DFT results

Calculations on monoclinic Cr5 Na1 S8 (space group Cm, no. 8) with r2SCAN yield an energy above hull of 12 meV/atom, a cohesive energy of 4.11 eV/atom and a density of 3.47 g/cm³. With r2SCAN, we obtain for recoil-free γ-ray resonance absorption by tin-119 in monoclinic Co1 La3 Sn3 (space group C2/m, no. 12) a mean isomer shift against CaSnO3 or SnO2 of 1.90 mm/s. With r2SCAN, we obtain for tetragonal Br1 F5 Pb2 Ra1 (space group P4/nmm, no. 129) a formation energy of -2.87 eV per atom. Calculations on Zr2AlSe (space group Cmcm) with r2SCAN yield an interband ε2 (0.5 eV) of 22, an interband ε2 (0.75 eV) of 22, an interband ε2 (1 eV) of 20, an interband ε2 (1.25 eV) of 20, an interband ε2 (1.5 eV) of 19 and an interband ε2 (2 eV) of 16. Calculations on Sc3PtGa3 (space group C2/m) with r2SCAN yield a nearest neighbours (Pt–Ga) of 2.48 Å, a nearest neighbours (Ga–Ga) of 2.52 Å, a nearest neighbours (Sc–Ga) of 2.85 Å and a nearest neighbours (Sc–Pt) of 2.86 Å. With r2SCAN shifted to the HSE06 gap, we obtain for rhombohedral Cd1 Li2 P2 Zn1 (space group R3m, no. 160) a refractive index at long wavelengths of 2.94, an electronic permittivity of 8.63, a refractive index at 589 nm of 3.35, a birefringence at long wavelengths of 0.033, a birefringence at 589 nm of 0.077 and an onset of direct absorption at 1 per μm of 1.87 eV. Calculations on rhombohedral N2 Sc2 Zr1 (space group R$\bar{3}$m, no. 166) with r2SCAN yield a resistivity times mean free path along worst axis of 110 ×10⁻¹⁶ Ω m². With r2SCAN+rVV10, we obtain for monoclinic I6 Li1 Na2 Rb3 (space group C2/m, no. 12) a formation energy of -1.54 eV per atom.